Q: What does r2SCAN ΔSCF on r2SCAN+rVV10 geometries give for an S atom (bonded to 2 C, and to Ru of the surface) of intact adsorbed thiophene on bare (0001)-oriented ruthenium surface (coverage = 0.99/nm2) (remark: not checked against measurements; at best metastable, as a reacted form is lower)?
A: The core-level S 2p3/2 binding-energy shift (relative to S bonded to 2 C in gaseous thiophene, after adding the adsorbate-free surface's work function) is -1.40 eV, the initial-state part of the S 2p3/2 shift (relative to S bonded to 2 C in gaseous thiophene, after adding the adsorbate-free surface's work function) is 1.66 eV and the final-state (screening) part of the S 2p3/2 shift (relative to S bonded to 2 C in gaseous thiophene, after adding the adsorbate-free surface's work function) is -3.06 eV.